{"compound": "Bi1 Ga1 In2 S6 (010) surface", "space_group": "No. 11", "system": "5.7 Å film", "method": "HISS+SOC", "calculated electronic band gap [eV]": 2.33}
{"compound": "Ag3 Bi4 Mg1 Sr2", "space_group": "No. 115", "system": "neutral Mg self-interstitial (Mg_i), 30-atom cell", "method": "HSE06", "average DOS within approximately ±0.4 eV of the Fermi level [states/eV per atom]": 0.254}
{"compound": "Cd2 O1 S1", "space_group": "No. 122", "method": "LDA", "remark": "doubtful: it includes the strain energy of another functional's geometry", "enthalpy of formation [eV/atom]": -0.88}
{"compound": "Ge2 Pd2 Sr1 (100) surface", "space_group": "No. 139", "system": "6.6 Å film", "method": "PBEsol", "average DOS within approximately ±0.2 eV of the Fermi level [states/eV per atom]": 0.541}
{"compound": "KTaO3", "space_group": "Pm-3m", "system": "Zn substituting for Ta, 1 in 8", "method": "r2SCAN", "net μ_spin per cell [Bohr magnetons]": 3, "largest atomic spin magnetic moment [Bohr magnetons]": 0.301}
{"compound": "As1 Se2", "system": "neutral As vacancy defect (Vac_As) in a sheet, 30-atom cell", "method": "r2SCAN", "remark": "doubtful: the result may have an error that comes from the set-up or the analysis", "avg. 1NN radial relaxation around the defect (+ outward, − inward) [Å]": 0.324}
{"compound": "Al2 As3 Ga3 N3 Sb1 (10-10) surface", "space_group": "No. 157", "system": "5.1 Å film", "method": "r2SCAN", "γ_surf [J m⁻²]": 0.34}
{"compound": "Sb1 Sc1 Sr1 (100) surface", "space_group": "No. 129", "system": "9.0 Å film", "method": "PBEsol", "γ_surf [J m⁻²]": 0.84}
{"compound": "Co1 La1 Ni1 P2", "system": "(100) thin film, about 8 Å thick, with Gd for the outermost La", "method": "r2SCAN", "average DOS within approximately ±0.2 eV of the Fermi level [states/eV per atom]": 0.498, "spin polarization near E_F [%]": 3.32, "largest atomic spin magnetic moment [Bohr magnetons]": 6.843}
{"compound": "Pb6Se5", "space_group": "C2/m", "system": "(010) surface, 12.6 Å film", "method": "PBEsol", "γ_surf [J m⁻²]": 0.37}
{"compound": "Hg1 Pb2 Sr4", "space_group": "No. 166", "system": "In dopant on a Pb site (In_Pb), 1 in 8", "method": "MS1", "remark": "doubtful: it includes the strain energy of another functional's geometry", "substitution energy E_sub [eV]": 0.95}
{"compound": "manganese aluminum", "system": "(100) thin film, about 8 Å thick (on the ordered crystal's own axes), with Ga for the outermost Al", "method": "PBEsol", "total magnetic moment per atom [μB/atom]": 1.24}
{"compound": "CaZnPH", "space_group": "P63mc", "system": "(11-20) surface, 7.9 Å film", "method": "PBEsol", "γ_surf [J m⁻²]": 0.82}
{"compound": "1T-HfTe2", "space_group": "P-3m1", "system": "La substituting for Hf, 1 in 9", "method": "BEEF-vdW", "average DOS within approximately ±0.4 eV of the Fermi level [states/eV per atom]": 0.234}
{"compound": "InSnSb", "space_group": "P3m1", "system": "(11-20) surface, 6.4 Å film", "method": "rMS-RPBEl", "remark": "doubtful: it includes the strain energy of another functional's geometry", "γ_surf [J m⁻²]": 0.29}
{"compound": "Al2 B3 N6 Sc1", "space_group": "No. 157", "method": "vdW-DF3-opt2", "enthalpy of formation [eV/atom]": -1.03}
{"compound": "F1 H1 N2 Zn4", "space_group": "No. 22", "method": "HSE06", "excess enthalpy over a mechanical mixture of I41/amd Zn2NF and I41/amd Zn2NH [meV atom⁻¹]": 9.911}
{"compound": "zinc telluride", "space_group": "No. 181", "system": "Ni dopant on a Zn site (Ni_Zn), 1 in 12", "method": "r2SCAN", "remark": "doubtful: the moment doesn't fit the electron count, so bands are partly filled on this k-mesh", "net μ_spin per cell [Bohr magnetons]": 1.887, "largest atomic spin magnetic moment [Bohr magnetons]": 1.159}
{"compound": "Sc2Ag", "space_group": "C2/m", "method": "LDA", "average DOS within approximately ±0.4 eV of the Fermi level [states/eV per atom]": 1.505}
{"compound": "LaCu2InO4", "space_group": "P-3m1", "system": "(11-20) surface, 5.4 Å film", "method": "HSE06", "E_vac − E_CBM [eV]": 3.08}
{"compound": "Ir4 Sc1 Ti2 V2 Y1", "space_group": "No. 21", "method": "r2SCAN+SOC", "volume per atom [A^3/atom]": 18.1}
{"compound": "ordered In0.25Ga0.75As0.5Sb0.5", "space_group": "No. 25", "system": "neutral Sb vacancy defect (Vac_Sb) (next to 2 Ga and 2 In), 32-atom cell, from the pure elements", "method": "PBEsol", "formation enthalpy [eV]": 1.75}
{"compound": "Te1 Y5", "space_group": "No. 123", "system": "Br dopant on a Te site (Br_Te), 1 in 4", "method": "PBEsol", "substitution energy E_sub [eV]": 0.55}
{"compound": "N3 Ta1 Zr1 (100) surface", "space_group": "No. 62", "system": "5.7 Å film", "method": "HSE06", "γ_surf [J m⁻²]": 1.13}
{"compound": "ordered In0.375Ga0.625P0.25As0.75", "space_group": "No. 1", "system": "Si dopant on an In site (Si_In) (site 3 of 3), 1 in 6", "method": "PET-OMAD-S (machine-learned potential)", "substitution energy E_sub [eV]": 0.18}
{"compound": "AuGaTe2", "space_group": "Ibam", "system": "sheet, 1 layer", "method": "rev-vdW-DF2", "ionization potential (IP) [eV]": 5.43}
{"compound": "I6 In1 Ru1", "space_group": "No. 5", "system": "nanosheet, 1 layer", "method": "r2SCAN+D3(BJ)", "work function [eV]": 5.71}
{"compound": "ordered Mg0.5Cd0.25Hg0.25Te", "space_group": "No. 82", "system": "neutral Mg vacancy defect (Vac_Mg) (site 2 of 2), 32-atom cell, from the pure elements", "method": "r2SCAN", "remark": "doubtful", "formation enthalpy [eV]": 3.91}
{"compound": "chromium (001) surface", "space_group": "No. 223", "system": "8.4 Å film", "method": "r2SCAN", "average DOS within approximately ±0.2 eV of the Fermi level [states/eV per atom]": 1.201}
{"compound": "Nb6 Pd1 W1 (100) surface", "space_group": "No. 139", "system": "11.4 Å film", "method": "HSE12", "average DOS within approximately ±0.2 eV of the Fermi level [states/eV per atom]": 0.696}
{"compound": "Ca3Pt2Au", "space_group": "Cmmm", "method": "PBEsol", "average DOS within approximately ±0.2 eV of the Fermi level [states/eV per atom]": 0.309, "G_H [GPa]": 31.69, "aggregate Young's modulus Y (VRH) [GPa]": 82.84, "isotropic Poisson ratio (VRH)": 0.307, "isotropic aggregate V_P [km/s]": 3.502, "S-wave velocity of the polycrystalline material [km/s]": 1.848}
{"compound": "Hf2ZrSnS8", "space_group": "C2/m", "method": "r2SCAN+D3(BJ)", "a [Å]": 13.45, "lattice constant b [Å]": 3.644, "unit cell dimension c [Å]": 12.69, "theoretical density [g/cm³]": 5.010, "mean NN distance [Å]": 2.539, "lattice angle β of the conventional cell [deg]": 118.6}